First-principles data

rev-vdW-DF2//r2SCAN+rVV10 run on GaN(10-10), with one OH on each top Ga and one H on each top N, etch step *Ga + *NH + HCl(g) + H2O(g) → *Ga-Cl + *NH-H + H2O(g) (HCl splitting its H-Cl bond over Ga and NH, with H2O as the proton's relay), 0.99 nm² cell (remark: not checked against measurements) finished: E(slab with both reactants co-adsorbed) − E(slab) − ΣE(isolated molecules) = -0.95 eV, ΔE (separated reactants → separated products) = 0.96 eV, E(adsorbed products) − E(separated reactants) = 0.49 eV, energy required to desorb the volatile reaction product = 0.47 eV
HSE06 run on P on Se's site beside a vacancy of Se in the same plane in free-standing monolayer 2H-WSe2 (remark: such sites, shapes and spins missed their lab check) finished: N_↑ − N_↓ (q = -1) = 0.0 Bohr magnetons, P–W bond length to the nearest neighbor (q = -1) = 2.42 Å, net atomic charge of P from Bader analysis, charge state -1 = -0.64 e
ωB97M-V//r2SCAN+rVV10 run on (2×1)-reconstructed Si0.5Ge0.5(100) with each dimer atom capped by one Cl, reaction SiH4 → SiH3* + H* (opening one of the surface's Si-Ge bonds), lateral cell area: 1.22 nm² (remark: not checked against measurements; one random arrangement of the alloy) finished: E(adsorbed products) − E(separated reactants) = 0.21 eV
r2SCAN molecular dynamics run on clean monoclinic HfO2(-111) surface, one impact of a neutral 25 eV Ar atom, perpendicular impact on a slab at 0 K, lateral offsets of 0.83 Å from O lying 1.0 Å below the uppermost host atom and 1.46 Å from Hf lying 1.5 Å below it, depth negative above that atom (remark: one trajectory, not a mean) finished: lattice kinetic energy of the slab at time 37.7 fs = 8.61 eV, lattice kinetic energy of the slab at time 53.6 fs = 9.03 eV, lattice kinetic energy of the slab at time 78.8 fs = 8.83 eV, lattice kinetic energy of the slab at time 102.8 fs = 7.97 eV, lattice kinetic energy of the slab at time 144.8 fs = 7.51 eV, lattice kinetic energy of the slab at time 165.8 fs = 6.91 eV
PBEsol run on otherwise hydrogen-saturated 2×1 silicon (001) surface, band of the symmetric Ge-H stretch of GeH3 bonded to Ge (2 modes per cell) at the reacting site after the step Ge2H6(g) → GeH3* + GeH3* (at neighbouring atoms of two dimers in one row (bare Ge and bare Ge)), lateral cell size 2.4 nm² (remark: not checked against measurements; the product may have lower forms; rough, from few k-points) finished: total in-plane IR intensity per cell (both components added) = 87 km/mol
HSE06 run on ZrHfO4 (P2_1), point defect W_Hf, chemically ordered alloy, elemental reservoirs (Δμi = 0 for all species) (remark: a hybrid suits this metal reservoir poorly; not checked against measurements) finished: ΔHf (EF = E_VBM + Eg/2) = 5.45 eV, stable charge state q at midgap EF = 2 e, formation energy in the +2 charge state with the Fermi level at the valence band maximum = -0.29 eV, formation energy in the +1 charge state with the Fermi level at the valence band maximum = 2.78 eV, formation energy in the 0 charge state with the Fermi level at the valence band maximum = 6.22 eV, formation energy in the -1 charge state with the Fermi level at the valence band maximum = 10.96 eV
r2SCAN ΔSCF on r2SCAN+rVV10 geometries run on InGaZnO4 (amorphous, 6.9 surface OH per nm²), Mg atom (bonded to 5 O of the surface) of the adsorbed product of the step O-H* + O-Mg(C5H5)* → (O)2Mg* + CpH (earlier: MgCp2 binds at O-H and loses Cp as CpH), 0.86 nm⁻² coverage (remark: its lab check passed, but had no case like this; one small patch, and a learned potential made the glass; the surface is metastable, as it has a lower form; its calibration, in a metal, may not carry over; the product may have lower forms) finished: Mg 2p3/2 XPS binding energy referred to the vacuum level of the surface before adsorption and calibrated to a single measured peak = 55.17 eV
rev-vdW-DF2 run on MeNH2 adsorbed on bare Rh(111), coverage 1.01 per nm², intact finished: minimum N-Rh distance between adsorbate N and surface Rh = 2.14 Å
HSE06 on r2SCAN geometries run on amorphous phase of In-Ga-Zn-O with 2:1:2 cation stoichiometry, Zn atom (bonded to 4 O; 3.37 Å from the defect) at an O vacancy (charge +2; the missing O was bonded to 2 In and 1 Zn; nearest metals In at 2.1 Å, In at 2.4 Å, Zn at 2.7 Å, Ga at 3.1 Å and Zn at 3.4 Å) (remark: such values missed their lab check; a learned potential made the glass) finished: C_Q(⁶⁷Zn) = -14.4 MHz
LAK on r2SCAN geometries run on amorphous phase of In-Ga-Zn-O with 2:1:1 cation stoichiometry, O atom (neighbours Zn at 1.85 Å (which has 3 O), In at 2.07 Å (4 O), In at 2.17 Å (6 O); 3.17 Å from the defect) at an O vacancy (charge +1; the missing O was bonded to 1 In, 1 Ga and 1 Zn; nearest metals Ga at 1.6 Å, In at 2.3 Å, Zn at 2.6 Å, Ga at 3.4 Å and Zn at 3.5 Å) (remark: not checked against measurements; a learned potential made the glass; this form is never the stable one in HSE06) finished: ¹⁷O isotropic hfcc = -38.8 MHz, ¹⁷O hyperfine principal value (smallest in magnitude) = -25.9 MHz, ¹⁷O HFC tensor principal value of intermediate magnitude = -26.6 MHz, principal value of A(¹⁷O) with the largest magnitude = -64.0 MHz
HSE06 + one-dimensional multiphonon theory run on monoclinic ZrO2 (P2_1/c), point defect Ge_Zr, overall spin moment 1 μB when the defect charge is -1, 0 μB when it is -2 (remark: one charge is never the lowest (negative U); the host also self-traps holes; other routes probably dominate; such values missed their lab check badly, and real capture can be far faster) finished: direct multiphonon-emission cross section for valence-band hole capture at 300 K, q = -2 = 1.6e-24 cm², direct multiphonon-emission cross section for valence-band hole capture at 450 K, q = -2 = 2.6e-23 cm², direct multiphonon rate coefficient for hole capture at T = 300 K into the defect with initial charge q = -2 = 1e-17 cm³/s
rev-vdW-DF2 run on Al(EtCp)(CH3)2 adsorbed on Al/Ir-terminated IrAl(110) (remark: this method missed its lab check) finished: E_ads (negative if bound) = -3.16 eV, formation energy w.r.t. Al(s) + CH4(g) + H2(g) = 5.04 eV
LAK on r2SCAN geometries run on amorphous In-Ga-Zn oxide (In:Ga:Zn = 1:1:2), O atom (bonded to 2 In, 1 Ga and 1 Zn; to 2 In and 2 Zn without the defect; 3.55 Å from the defect) at interstitial H (charge -1; as a hydroxyl; nearest metals Zn at 2.4 Å, Zn at 2.5 Å, In at 2.7 Å, Zn at 2.8 Å and Zn at 3.3 Å) (remark: such values missed their lab check; a learned potential made the glass; metals trap two of the electrons, and in HSE06 such forms are almost never as stable as charge +1; includes a lasting rearrangement of the glass) finished: oxygen-17 quadrupolar coupling C_Q = -0.90 MHz
r2SCAN+rVV10 run on AlMe adsorbed on bare Cu(111), adsorbed without dissociation, 1.14/nm² finished: surface deformation energy = 0.02 eV, deformation energy of the adsorbate = 0.02 eV, interaction energy between the distorted adsorbate and distorted surface = -3.36 eV, non-local van der Waals contribution to the adsorption energy = -0.23 eV, change in zero-point energy upon adsorption = 0.08 eV, highest harmonic ν̃ of the adsorbate = 3100 cm-1
HSE06+rVV10 on r2SCAN+rVV10 geometries run on lone palladium adatom on suspended monolayer 1H-WSe2 with a tungsten monovacancy (remark: not checked against measurements; leaving the opening costs more) finished: penetration barrier from above, relative to the landing site = 0.04 eV, Ea for penetration of the sheet from below, from the landing site = 0.04 eV
rev-vdW-DF2//r2SCAN+rVV10 run on bare (0001) face of ruthenium, tricarbonyl(trimethylenemethane)ruthenium adsorbed on a full inhibitor layer of butanal (bound by butanal → C4H7O* + ½ H2; 3.8 per nm²), less one molecule per cell,, lateral cell area: 1.57 nm² (remark: not checked against measurements) finished: ΔE_ads for the molecularly adsorbed state (negative = stable) = -0.35 eV
a collision-limit estimate on r2SCAN-D4//PBE0-D3(BJ) run on gas-phase reaction Pb(OiPr)2 → Pb(OiPr) + OiPr (remark: not checked against measurements) finished: maximum possible log10 k∞ at 200 °C, k∞ in s⁻¹ = -10.0, maximum possible log10 k∞ at 300 °C, k∞ in s⁻¹ = -4.8, maximum possible log10 k∞ at 400 °C, k∞ in s⁻¹ = -1.2
scalar-relativistic r2SCAN run on an isolated pair of neutral N and As atoms, lowest electronic state found, the interaction energy over the bare nuclei's repulsion (remark: not checked against measurements) finished: screening function χ at an internuclear separation of 0.125 Å = 0.410, screening function χ at an internuclear separation of 0.15 Å = 0.354, screening function χ at an internuclear separation of 0.2 Å = 0.269, screening function χ at an internuclear separation of 0.25 Å = 0.213, screening function χ at an internuclear separation of 0.3 Å = 0.174, screening function χ at an internuclear separation of 0.35 Å = 0.139
CCSD(T)//ωB97X-D3(BJ) run on gas-phase ligand-exchange reaction CuCl + Si2H6 → CuH + SiH3SiH2Cl (remark: not checked against measurements; the saddle lies below the separated products; its basis overbinds saddles with such heavy atoms, so the barrier is probably too low) finished: activation enthalpy at 298 K relative to the separated reactants on the singlet surface = -4.9 kJ mol⁻¹
CCSD(T)//PBE0-D3(BJ) run on gas-phase reaction HfMe → Hf + Me (remark: not checked against measurements; spin-orbit coupling is treated only roughly) finished: bond dissociation enthalpy, ΔH_298 = 263.7 kJ mol⁻¹
PBEsol run on Ca2Pt2Cd (Immm), r2SCAN structure, axes a < b < c finished: resistivity–mean free path product for transport along a, constant-λ approximation = 11.5 ×10⁻¹⁶ Ω m², resistivity–mean free path product for transport along b, constant-λ approximation = 14.0 ×10⁻¹⁶ Ω m², ρ₀λ product along c (constant mean free path approximation) = 21.0 ×10⁻¹⁶ Ω m², product of bulk resistivity and electron mean free path ρ0λ (constant λ, conductivity averaged over directions) = 14.6 ×10⁻¹⁶ Ω m²
PBEsol run on cluster of 6 Ag atoms on TiN(111) where the next N layer is replaced in full by F, most favorable adsorption geometry found, cluster unreacted with the surface (remark: the same calculation in r2SCAN+rVV10 missed its lab check; a larger cell may hold a lower, longer shape; the program warned about an electronic state; an idealized termination) finished: binding energy of one atom to the rest of the adsorbed cluster, relative to an isolated adatom (positive if bound) = 2.52 eV
r2SCAN ΔSCF on r2SCAN+rVV10 geometries run on bare Mo(110), C atom (in C12H11Mo; bonded to H, 2 C and Mo, and to Mo of the surface; C-C 1.43 to 1.45 Å, C-Mo 2.22 Å, C-surface Mo 2.35 Å) of reacted Mo(C6H6)2 (split into C12H11Mo (on Mo) and H (on Mo)), coverage 0.89 per nm² (remark: not checked against measurements; other products may be lower) finished: core-level C 1s binding-energy shift (relative to C bonded to H, 2 C and Mo in gaseous Mo(C6H6)2, after adding the adsorbate-free surface's work function) = -0.63 eV, initial-state part of the C 1s shift (relative to C bonded to H, 2 C and Mo in gaseous Mo(C6H6)2, after adding the adsorbate-free surface's work function) = 1.96 eV, final-state (screening) part of the C 1s shift (relative to C bonded to H, 2 C and Mo in gaseous Mo(C6H6)2, after adding the adsorbate-free surface's work function) = -2.59 eV
r2SCAN+rVV10//rev-vdW-DF2 run on conversion of adsorbed CH2CCH and adsorbed oxygen into adsorbed CHCCH and adsorbed OH on W(110) (remark: the same calculation in rev-vdW-DF2 missed its lab check) finished: activation energy relative to the separately adsorbed reactants = 1.94 eV
unimolecular rate theory on PBE0-D3(BJ) run on gaseous Rh(EtCp)(chd), 10 Pa in 100 Pa of N2, chd: 1,3-cyclohexadiene (remark: the same calculation in ωB97M-V missed its lab check on main-group rates; faster routes may be missing; the fastest channel needs a change of spin, so may be far slower) finished: log10 of the upper limit to the total single-step unimolecular decomposition rate in s⁻¹ at 100 °C = -25.1, log10 of the upper limit to the total single-step unimolecular decomposition rate in s⁻¹ at 200 °C = -15.3, log10 of the upper limit to the total single-step unimolecular decomposition rate in s⁻¹ at 300 °C = -8.9, log10 of the upper limit to the total single-step unimolecular decomposition rate in s⁻¹ at 400 °C = -4.4, T(k_tot,upper = 0.01 s⁻¹) for one-step unimolecular decomposition = 470 °C
optB88-vdW//rev-vdW-DF2 run on PF* + * → F* + P* on Al/Rh-terminated RhAl(110), with * a surface site (remark: not checked against measurements) finished: ΔE of reaction with adsorbates at infinite separation = -0.15 eV
optB88-vdW//rev-vdW-DF2 run on the reaction IrF2* + H* → IrF* + HF* on Ir(211) precovered with 3.7 N per nm², 1.09 nm² cell (remark: this method puts whole depositions too far uphill; an adsorbed state may be short-lived) finished: ΔE of reaction with adsorbates at infinite separation = -0.40 eV
ωB97X-D3(BJ) run on the gas-phase silylation RuF5 + Si2H6 → Ru(SiH3)F4 + SiH3F (remark: spin-contaminated; a species has a lower, rearranged form; a species is a high-lying doublet, not what would really form) finished: ΔS of reaction at 1 bar and 298 K = 17.7 J/(mol K), ΣZPE(products) − ΣZPE(reactants) = 2.7 kJ mol⁻¹
PBE0-D3(BJ) on r2SCAN+rVV10 geometries run on hydrogenated amorphous silicon (a-Si:H) containing 10% hydrogen (H12Si108 supercell), reaction Si-Si + H2O → Si-OH + H-Si of one molecule with one Si-Si bond, at one 2.45 Å bond picked for a low transition state, with the attacked Si bonded to 1 H and 3 Si, and the leaving Si to 4 Si at angles of 109°, 119° and 122° to the bond (remark: the same calculation in r2SCAN+rVV10 missed its lab check on reaction energies; a learned potential made the glass; some cells of the glass have a lower form; includes a settling of the glass itself) finished: energy of reaction from the separated gas molecule and glass, negative when energetically favored = -1.89 eV
PBE0-D3(BJ)//ωB97X-D3(BJ) run on gas-phase dissociative ionization e⁻ + 1-C6H12 → nPr + allyl⁺ + 2 e⁻, parent molecule: 1-hexene, allyl: allyl radical finished: 0 K thermochemical limit for the reaction = 11.15 eV
PBEsol on r2SCAN geometries run on GaSb (F-43m), N substituting for Sb at an intrinsic stacking fault (ISF) on (111), net charge 0 e (remark: not checked against measurements) finished: ΔE_seg (site adjacent to the fault plane, nearest position, negative = segregation favored) = 0.016 eV, ΔE_seg (most favorable site near the fault, negative = segregation favored) = 0.001 eV
r2SCAN run on amorphous In-Ga-Zn oxide (In:Ga:Zn = 1:3:2), O atom (bonded to 2 In and 1 Ga; 3.95 Å from the defect) at an O vacancy (charge 0; the missing O was bonded to 1 In, 1 Ga and 1 Zn; nearest metals Zn at 1.7 Å, In at 2.0 Å, Ga at 2.6 Å, Zn at 3.2 Å and Ga at 3.6 Å) (remark: not checked against measurements; a learned potential made the glass; with the core hole its sign may differ) finished: initial-state contribution to the O 1s binding energy shift from the average over O atoms in the defect-free film = -0.19 eV, defect-induced initial-state shift in the O 1s binding energy of the same atom = 0.14 eV